At the r²SCAN+D3(BJ)-ATM level, Se replacing F in SrCuSF (No. 129) (1 in 8) shows a substitutional energy of 7.4 eV.
According to PBEsol+D3(BJ), the (100) surface plane of AlSb (No. 136) (15.0 Å film) (remark: doubtful: it includes the strain energy of another functional's geometry) has a γ_surf of 0.6 J/m2.
At the MS0 level, an ultrathin sheet of GaCl (No. 12) (3 layers) shows an electron affinity χ of 3.8 eV.
At the r²SCAN level, Ru replacing In in wurtzite InP (No. 186) (1 in 24) shows a substitutional energy of 1.9 eV.
At the GGA-PBEsol level, W replacing Ti in HfTiZn2 (No. 123) (1 in 8) shows a substitutional energy of 1.8 eV.
At the HSE level, the neutral O self-interstitial in HfV2WO10 (No. 75) (28-atom cell, from the pure elements) (remark: doubtful: it includes the strain energy of another functional's geometry) shows an E_form of 0.7 eV.
At the r²SCAN level, HfZr7N8 (No. 187) shows an a of 3.181 angstrom and a cell length c of 21.92 angstrom.
At the r²SCAN level, the (010) surface of MnZnF4 (P21/c) (7.2 Å film) (remark: not the ground state) shows a γ_surf of 0.6 J/m2.
At the SOGGA level, the (010) surface of Mo2Co3Si4 (Imm2) (5.8 Å film) shows a near-Fermi-level density of states (DOS, window half-width ≈ 0.2 eV) of 0.709 states/eV per atom.
At the GGA-PBEsol level, CrPd9Ag2 (No. 123) (remark: not the ground state) shows an a of 3.894 angstrom and a cell length c of 11.64 angstrom.
At the MS0 level, In replacing Nb in NbTe4 (No. 15) (1 in 6) (remark: doubtful: it includes the strain energy of another functional's geometry) shows a substitutional energy of 2.2 eV.
At the GGA-PBEsol level, Pb replacing Nb (next to 3 C and 3 N) in Nb2MoCN2 (No. 156) (1 in 8) shows a substitutional energy of 6.5 eV.
According to GGA-PBEsol, LaYCu2Si2 (No. 164) has a near-Fermi-level density of states (DOS, window half-width ≈ 0.2 eV) of 0.358 states/eV per atom, an arithmetic mean of the Voigt and Reuss shear moduli of 58.36 GPa, a VRH-averaged elastic modulus E of 145.8 GPa, an elastic constant C11 of 200.1 GPa, an elastic constant C12 of 52.80 GPa and an elastic constant C13 of 69.90 GPa.
At the r²SCAN+D3(BJ) level, As substituting for S (site 4 of 8) in ZrSn3S8 (P3m1) (1 in 24) shows a net spin magnetic moment per cell of 1 μ_B and a largest atomic spin magnetic moment of 0.326 μ_B.
According to DFT-LDA, a neutral vanadium vacancy (next to 13 V and 1 Zn) in V8Zn (No. 139) (27-atom cell) has a near-Fermi-level density of states (DOS, window half-width ≈ 0.4 eV) of 1.287 states/eV per atom.
At the r²SCAN+D4 level, Li replacing In in InSiTe3 (No. 162) (1 in 6) (remark: doubtful: it includes the strain energy of another functional's geometry) shows a substitutional energy of 0.4 eV.
At the GGA-PBEsol level, Cr replacing Al in tialite (Al2TiO5) (25% Cr) shows a net spin magnetic moment per cell of 3 μ_B and a largest atomic spin magnetic moment of 2.345 μ_B.
According to GGA-PBEsol, neutral antisite Pt on the Mg sublattice in Mg2Pt9Ni (No. 123) (48-atom cell, from the pure elements) has an E_form of 2.4 eV.
According to r²SCAN, Sn replacing Si (next to 6 Ni and 2 Si) in PtNi3Si4 (No. 11) (1 in 16) has a near-Fermi-level density of states (DOS, window half-width ≈ 0.4 eV) of 0.281 states/eV per atom.
According to HSE, BaSr2CaS4 (No. 65) has a Debye temperature Θ_D from the average sound velocity of 328.3 K.
At the r²SCAN level, Rb2PdH4 (P42/mnm) shows an arithmetic mean of the Voigt and Reuss shear moduli of 6.62 GPa, a VRH-averaged elastic modulus E of 17.26 GPa, an elastic constant C11 of 25.33 GPa, an elastic constant C12 of 11.06 GPa, an elastic constant C13 of 9.53 GPa and an elastic constant C33 of 21.54 GPa.
According to HSE, the neutral Ge self-interstitial in Ge5Si2C (No. 35) (32-atom cell) has a near-Fermi-level density of states (DOS, window half-width ≈ 0.4 eV) of 0.188 states/eV per atom.
At the r²SCAN level, Ta3Nb5Pb (No. 44) (remark: doubtful: the cells may differ in a second way, such as a distortion that only some of them made, so their differences needn't come from the stated change) shows an a of 3.431 angstrom, a unit cell dimension b of 9.597 angstrom and a cell length c of 10.25 angstrom.
According to r²SCAN, the (010) surface plane of Mn2Fe3Pd (No. 12) (7.0 Å film) (remark: doubtful) has an electron work function of 4.2 eV.
According to N12, Cu2SiSe2S (Cmc21) has an average electron effective mass of 0.17 m0.
At the GGA-PBEsol level, BeCdSn2As4 (No. 5) shows a volume per atom of 25 Å3/atom.
According to vdW-DF3-opt1, NbIr2Cu (No. 139) (remark: doubtful: it includes the strain energy of another functional's geometry) has a formation enthalpy of -0.4 eV/atom.
At the GGA-PBEsol level, the neutral Sc self-interstitial in Sc6InS4 (No. 11) (44-atom cell) shows a near-Fermi-level density of states (DOS, window half-width ≈ 0.4 eV) of 0.592 states/eV per atom.
According to r²SCAN, K replacing Rb in Rb2NiCl5 (No. 107) (1 in 8) has an a of 7.089 angstrom, a cell length c of 9.320 angstrom, an average of the 10 shortest interatomic distances from the doping site of 3.416 angstrom and a volume change per atom of -0.868 %.
According to optB88-vdW, Bi replacing Sn (site 2 of 2) in Zr2Sn3S10 (No. 164) (1 in 9) (remark: doubtful) has a net spin magnetic moment per cell of 0.000 μ_B and a largest atomic spin magnetic moment of 0.000 μ_B.
According to GGA-PBEsol, the (11-20) surface plane of MgCd2ZnS4 (No. 160) (4.0 Å film) has an electron affinity χ of 3.8 eV.
At the r²SCAN+D3(BJ) level, an ultrathin sheet of WSSe (No. 62) (2 layers) shows a cleavage energy of 0.5 J/m2.